Computed values

At the rev-vdW-DF2 level, Cu(P(CH3)3)(acac) adsorbed on Al/Cu-terminated η2-CuAl(001) (axes b < c < a) (acac: acetylacetonate) shows a shortest Cu–Al bond length between adsorbate and surface of 2.44 Å, a nearest-neighbor distance from adsorbate Cu to surface Cu of 2.49 Å, a shortest O–Al bond length between adsorbate and surface of 1.83 Å, a d_max(C-C) within the adsorbate of 1.49 Å, a C–O bond distance in the adsorbate of 1.32 Å and a Cu–O bond distance in the adsorbate of 2.21 Å.